Computed values

1. MoSeTe, sheet: RPBE (remark: doubtful) ionization potential (IP) 4.70 eV
2. tungsten diselenide, nanosheet, under an in-plane biaxial strain of +4%: optB86b-vdW ionization potential (IP) 5.40 eV
3. Sc2Ge2Se5, nanosheet: GGA-PBE ionization potential (IP) 5.71 eV
4. rubidium fluoride, nanosheet, lattice parameters set to CsF values: WC ionization potential (IP) 5.74 eV